Calculated properties

* ordered KAuSe0.25S0.75 in Pm, #6: DFT-PBEsol compression modulus 13 GPa
* Ni4Ag in R-3m, #166: DFT-r2SCAN compression modulus 179 GPa